{"compound": "rhombohedral zinc manganese titanium oxide ZnMnTi₂O₆", "space_group": "R3, No. 146", "system": "start: HSE06", "method": "G₀W₀@HSE06", "E_g (G0W0/HSE06) [eV]": 4.11, "G0W0/HSE06 lowest spin-allowed direct bandgap [eV]": 4.11, "spin splitting of the conduction band edge (HSE06+G0W0) [eV]": 0.00, "valence band edge spin splitting (HSE06+G0W0) [eV]": 0.00}